{"formula": "metal-ferroelectric-metal stack of (111)-oriented Pca2_1 Hf₀.₅Zr₀.₅O₂ and Pt(111) electrodes at zero bias", "case": "6 cation planes thick, ordered alloy, fcc Pt strained to fit the film, abrupt single-domain model, polarization counted from cubic fluorite, with Ta in place of all the outermost cations and 1/2 O added for each outermost cation at its top interface, polarized away from the top interface", "xc": "LDA on r²SCAN+rVV10 geometries", "remark": "not checked against measurements; an electrode reconstructed; an electrode reconstructed in the reference capacitor", "Δ(E_CBM − E_F) at the top interface relative to the stoichiometric termination [eV]": -0.50}
{"formula": "ferroelectric Pca2_1 ZrO₂(111) film sandwiched between Ru(0001) electrodes under short-circuit conditions", "case": "6 cation planes thick, hcp Ru strained to fit the film, abrupt single-domain model, polarization counted from cubic fluorite, with 1/2 N added for each outermost cation at its top interface, polarized toward the top interface", "xc": "TASK on r²SCAN+rVV10 geometries", "remark": "not checked against measurements", "Δ(E_CBM − E_F) at the top interface relative to the stoichiometric termination [eV]": 0.20}